Compound	Space group	Case	Theory	Remark	Result
NbCaSr2O6	P21/c	neutral O vacancy defect (site 1 of 3), 40-atom simulation cell	DFT-r2SCAN	-	density of states within about 0.4 eV of the Fermi level 0.739 states/eV per atom
Pt2MnSc	P4/mmm	neutral Mn-on-Sc antisite defect, 32-atom simulation cell	DFT-PBEsol	-	density of states within about 0.4 eV of the Fermi level 0.497 states/eV per atom; spin polarisation near the Fermi level -60.03 %; net spin moment of the cell 36.23 μB; largest spin moment on one atom 3.933 μB
2H-tantalum disulphide	-	C on the S site, 1 out of 16	HISS	-	density of states within about 0.4 eV of the Fermi level 0.347 states/eV per atom
BiSn3Au6	Cmc21	-	DFT-PBEsol	-	calculated band gap 0.00 eV
TaRu3	Pm-3m	-	optB88-vdW	-	density of states within about 0.4 eV of the Fermi level 1.103 states/eV per atom
TiMo2NbTe7Se	Pm	-	optB88-vdW	doubtful: it includes the strain energy of another functional's geometry	formation energy -0.39 eV/atom
Ru2SrGe2(101) surface	I4/mmm	4.0 Å thin film	DFT-PBEsol	-	density of states within about 0.2 eV of the Fermi level 0.948 states/eV per atom
Ga2Rh2Ge	P-3m1	Si on the Ga site, 1 out of 12	DFT-PBEsol	-	density of states within about 0.4 eV of the Fermi level 0.481 states/eV per atom
VHf2S3Se3	Cm	two-dimensional structure, 2L	HSE12s	-	calculated band gap 0.00 eV
Ag2Pd6Ge	P-62m	-	DFT-PBEsol	-	density of states within about 0.4 eV of the Fermi level 0.575 states/eV per atom
Ga6Hg2CdHf3	C2/m	-	MACE-MPA-0 (machine-learned potential)	-	volume 18.4 Å³/atom
LuGe2TaO8	I-4	N on the O site (site 2 of 2), 1 out of 16	MACE-MPA-0 (machine-learned potential)	-	substitution energy 4.50 eV